Within r²SCAN, orthorhombic BiCu₂Fe₄LiO₁₂ (space group Immm) is found to have a volume of 9.7 Å³/atom. Within r²SCAN, CrMn4C3 (space group Cmcm) is found to have a bulk modulus of 169 GPa. Within r²SCAN, the (103) face of tetragonal Fe₂Ge₂La (space group I4/mmm) is found to have a work function of 3.80 eV. monoclinic Lu₃O₆Rh (space group P2₁/c) was studied in r²SCAN+rVV10, where its density equals 10.01 g/cm³, its energy above competing phases equals 88 meV/atom and its cohesive energy equals 6.73 eV/atom. Within r²SCAN, orthorhombic Ag₃B₃Hf₂ (space group Amm2) is found to have a density of 11.04 g/cm³, an energy above competing phases of 19 meV/atom, a cohesive energy of 5.59 eV/atom and a states at Fermi level of 0.18 per eV per atom. Within r²SCAN, hexagonal ReRu (space group P-6m2) is found to have a net magnetic moment of 0.00 μB/atom. monoclinic AlNS₂Ti (space group Cm) was studied in r²SCAN+rVV10, where its net magnetic moment equals 0.00 μB/atom. Within r²SCAN, hexagonal GaMn₃Ti₂ (space group P6₃/mmc) is found to have a bulk modulus of 81 GPa. BiSe2 (space group C2/m) was studied in r²SCAN+rVV10, where its bulk modulus equals 24 GPa. monoclinic FeLi₂O₃ (space group C2/m) was studied in HSE06, where its volume equals 8.5 Å³/atom. Within HSE06, monoclinic Ba₄CoS₅ (space group P2₁/m) is found to have a calculated least direct gap of 2.07 eV and a density of 4.34 g/cm³. trigonal CPt (space group P3) was studied in r²SCAN+rVV10 (remark: the magnetic order is undecided), where its net magnetic moment equals 0.04 μB/atom. Within r²SCAN+rVV10, RuWO6 (space group R-3) is found to have a density of 6.54 g/cm³, an energy above competing phases of 126 meV/atom, a cohesive energy of 5.54 eV/atom and a states at Fermi level of 0.39 per eV per atom. Within r²SCAN+U, monoclinic O₁₉Sr₈V₆ (space group C2) is found to have a largest atomic moment of 1.39 μB, a magnetisation of 0.00 T and a lead of parallel spins over the best other order of -13 meV per magnetic atom. Within r²SCAN, tetragonal Ga₂O₆Ru (space group P4₂/mnm) is found to have a states at Fermi level of 0.236 per eV per atom. Zr3Pt4Sb4 (space group Cm) was studied in r²SCAN, where its formation energy equals -1.01 eV/atom. cubic CoSe (space group F-43m) was studied in r²SCAN+rVV10, where its density equals 5.54 g/cm³ and its cohesive energy equals 4.12 eV/atom. In experiments on CoSe (P63/mmc), the cohesive energy is 721 kJ/mol (heats of formation). In experiments on CoSe (hexagonal, P63/mmc), the density is 7.65 g/cm³ (298 K). AlSi3N5 (space group P21) was studied in r²SCAN, where its density equals 3.15 g/cm³, its energy above competing phases equals 86 meV/atom and its cohesive energy equals 5.89 eV/atom. Within r²SCAN, W2B (space group I41/amd) (along: 0 0 1) is found to have an ideal tensile strength along c of 22.7 GPa and a tensile strain at the peak stress of 8 %. rhombohedral Be₆C₂MgN₂ (space group R3m) was studied in r²SCAN, where its density equals 2.62 g/cm³, its energy above competing phases equals 93 meV/atom and its cohesive energy equals 5.10 eV/atom. Within r²SCAN, triclinic Ba₂Fe₂O₅ (space group P1) (remark: not an altermagnet) is found to have a spin polarisation of a current along its best direction of 0.00 %, a largest altermagnetic splitting of 0.00 eV and a mean altermagnetic splitting of 0.000 eV. orthorhombic CuO₃Si (space group Pnma) was studied in r²SCAN+U, where its shear modulus equals 40 GPa and its Young's modulus equals 95 GPa. trigonal GeP₄Si₂ (space group P-3m1) was studied in r²SCAN+rVV10, where its net magnetic moment equals 0.00 μB/atom. Within r²SCAN, monoclinic Ge₂O₅Pd₃ (space group Cm) (remark: the magnetic order is undecided) is found to have a largest atomic moment of 0.47 μB, a magnetisation of 0.08 T, a size of the spin polarisation at Fermi level of 44 % and a lead of parallel spins over the best other order of 0.0 meV per magnetic atom.